Crystal  Symmetry  System  Functional  Remark  Result
Cs4TlBi3  P21/c  -  r2SCAN+rVV10  -  magnetic moment 0.0 μB/atom
sodalite-type Ca4Al6O12Te  -  -  r2SCAN  -  magnetic moment 0.0 μB/atom
SrCu9Sn4  I4/mcm  (001) surface  r2SCAN  on (001), next to Cu, Sn and Sr  energy of H2's fragments side by side in r2SCAN 0.46 eV
Sr2Y2O5  Cmcm  -  r2SCAN  -  bulk modulus 119 GPa